- CoYTe (F-43m): HSE calculated least direct gap 1.60 eV